Q: What does GFN1-xTB (tight binding) give for Sn in P6<sub>3</sub>/mmc, hexagonal?
A: The energy difference ΔE relative to the diamond-type (A4) structure is 22.17 meV/atom.

Task: estimate the r2SCAN meta-GGA result for open-framework Si (Si24) in Cmcm (remark: doubtful: it includes the strain energy of another functional's geometry).
Answer: energy difference ΔE relative to the diamond-type (A4) structure 110.7 meV/atom